Within PBE0-D3(BJ)//ωB97X-D3(BJ), gaseous PtBr2 (name: platinum dibromide) (remark: not checked against measurements) is found to have an IE_v of 9.90 eV, an EA_vert of 3.33 eV, an adiabatic electron affinity (AEA) of 3.42 eV and a vertical detachment energy of the anion of 3.56 eV. gaseous InF3(PMe3) (name: trifluoro(trimethylphosphine)indium) was studied in B2GP-PLYP-D3(BJ)//ωB97X-D3(BJ) (remark: not checked against measurements), where its IE_v equals 10.61 eV, its adiabatic ionization energy (AIE) with the cation as a loose complex of fragments equals 9.01 eV, its adiabatic electron affinity (AEA) equals 0.98 eV and its vertical detachment energy of the anion equals 2.53 eV. Within r2SCAN-D4//ωB97X-D3(BJ), gaseous AlMe(NMe3) (name: methyl(trimethylamine)aluminium) (remark: not checked against measurements) is found to have an IE_v of 6.11 eV and an adiabatic ionization energy of 5.72 eV. Within B2GP-PLYP-D3(BJ)//ωB97X-D3(BJ), gaseous InMe2(OtBu) (name: (tert-butoxo)dimethylindium) (remark: not checked against measurements) is found to have an IE_v of 8.98 eV, an adiabatic ionization energy of 8.11 eV, an adiabatic electron affinity (AEA) of 0.48 eV and a vertical detachment energy of the anion of 1.32 eV.